Computed values

Calculations on Pd4PtAg3 (Pm, #6) with r²SCAN yield a density of states within about 0.4 eV of the Fermi energy of 0.798 states/eV per atom and a ΔH_mix relative to Pt5Ag3 (Amm2) and Pd5Ag3 (Amm2) of -3.780 meV per atom.
With PBEsol, we obtain for a neutral Ir vacancy in IrCo (I41/amd) (36-atom cell) a density of states within about 0.4 eV of the Fermi energy of 1.320 states/eV per atom, a spin polarization ratio near the Fermi energy of -15.25 % and a largest local magnetic moment (spin contribution) of 1.144 μB.
With PBEsol, we obtain for a substitutional Bi impurity at the Ti site in NiAs-type TiS (1-in-18 replacement) a density of states within about 0.4 eV of the Fermi energy of 0.612 states/eV per atom.
Calculations on HfZrNb3MoN6 (Amm2, #38) with HSE06 yield a density of states within about 0.4 eV of the Fermi energy of 0.263 states/eV per atom.
Calculations on a substitutional Pd impurity at the Pt site (site 1 of 2) in RhPt3 (P4/mmm, #123) (+2.4% (001) epitaxial strain, dopant fraction 1/24) with rev-vdW-DF2 yield a density of states within about 0.4 eV of the Fermi energy of 1.581 states/eV per atom.
With r2SCAN+D3(BJ), we obtain for Cd substituting for V in 1T-VS2 (P-3m1) (1 in 9) a density of states within about 0.4 eV of the Fermi energy of 0.538 states/eV per atom, a spin polarization ratio near the Fermi energy of 73.44 %, a total spin magnetic moment of the cell of 6.056 μB and a largest local magnetic moment (spin contribution) of 1.149 μB.
With HSE06, we obtain for a neutral Bi-on-Ba antisite in Ba2Mg4Sn3Bi (P-4m2) (30-atom cell) (remark: doubtful) a density of states within about 0.4 eV of the Fermi energy of 0.206 states/eV per atom.
With r²SCAN, we obtain for As substituting for Si in Ti3FeAl3Si2 (P31m) (1 in 6) a density of states within about 0.4 eV of the Fermi energy of 0.715 states/eV per atom.
With r²SCAN, we obtain for a neutral vacant Co site (next to 4 Co, 1 Ir and 7 Ni) in IrCo6Ni5 (Cmmm, #65) (36-atom supercell) a density of states within about 0.4 eV of the Fermi energy of 0.881 states/eV per atom, a spin polarization ratio near the Fermi energy of -63.92 %, a total spin magnetic moment of the cell of 45.98 μB and a largest local magnetic moment (spin contribution) of 2.075 μB.
With r2SCAN+SOC, we obtain for AuInSn (P42/mmc, #131) a density of states within about 0.4 eV of the Fermi energy of 0.337 states/eV per atom.
With r²SCAN, we obtain for V4CrMn (P4/mmm) a density of states within about 0.4 eV of the Fermi energy of 0.857 states/eV per atom.
With HSEsol, we obtain for a substitutional Pb impurity at the Ir site in LaIr2B2N (I4/mmm, #139) (1-in-10 replacement) a density of states within about 0.4 eV of the Fermi energy of 0.229 states/eV per atom.
With HSE06, we obtain for a substitutional Nb impurity at the Ta site in Ta6GaSb (Pm-3, #200) (1-in-24 replacement) a density of states within about 0.4 eV of the Fermi energy of 0.794 states/eV per atom.
Calculations on a neutral Ni-on-Se antisite (next to 2 Ni and 2 Pd) in Pd2NiSe4 (Imma, #74) (28-atom supercell) with r²SCAN yield a density of states within about 0.4 eV of the Fermi energy of 0.516 states/eV per atom.
With PBEsol, we obtain for a neutral vacant Pt site in BaPt2As2 (I4/mmm, #139) (25-atom supercell) a density of states within about 0.4 eV of the Fermi energy of 0.459 states/eV per atom.
Calculations on a substitutional Zn impurity at the In site (4-fold site) in In2CuAu3Sn3 (P3m1, #156) (1-in-8 replacement) with HSE06 yield a density of states within about 0.4 eV of the Fermi energy of 0.305 states/eV per atom.
With PBEsol, we obtain for a substitutional Se impurity at the P site (site 3 of 4) in Hf4Ni3P8 (P-4m2, #115) (x_Se = 6.25%) a density of states within about 0.4 eV of the Fermi energy of 0.409 states/eV per atom.
With r²SCAN, we obtain for ScIr2In (Fm-3m) a density of states within about 0.4 eV of the Fermi energy of 0.300 states/eV per atom.
With PBEsol, we obtain for a substitutional Ga impurity at the Si site in LaPd2Al4Si (P4/nmm, #129) (1-in-4 replacement) a density of states within about 0.4 eV of the Fermi energy of 0.379 states/eV per atom.
Calculations on PdNi7GeSi7 (Pm) with r²SCAN yield a density of states within about 0.4 eV of the Fermi energy of 0.277 states/eV per atom.
Calculations on a substitutional Ag impurity at the In site in D019 Ni3In (1-in-6 replacement) with vdW-DF-cx yield a density of states within about 0.4 eV of the Fermi energy of 1.270 states/eV per atom, a spin polarization ratio near the Fermi energy of -27.31 % and a largest local magnetic moment (spin contribution) of 0.264 μB.
Calculations on MnCoNi6 (C2/m, #12) with r²SCAN yield a density of states within about 0.4 eV of the Fermi energy of 0.842 states/eV per atom, a spin polarization ratio near the Fermi energy of -63.53 % and a largest local magnetic moment (spin contribution) of 3.607 μB.
Calculations on MoIr2Rh4Ga (P4/mmm, #123) with HSE06 yield a density of states within about 0.4 eV of the Fermi energy of 0.418 states/eV per atom, a Hill shear modulus of 163.6 GPa, a VRH Young's modulus of 415.3 GPa, an elastic tensor component C11 of 544.9 GPa, an elastic tensor component C12 of 132.7 GPa and an elastic tensor component C13 of 212.4 GPa.
With LDA, we obtain for W2Mo3N5 (P-6m2, #187) a density of states within about 0.4 eV of the Fermi energy of 0.587 states/eV per atom.